Calculated properties

AM05 predicts that AgSbSe3 (C2/m) has an average DOS within approximately ±0.4 eV of the Fermi level of 0.451 states/eV per atom. mTASK gives Na2NiPbO4 (P2/m) a maximum local spin moment of 1.731 μB.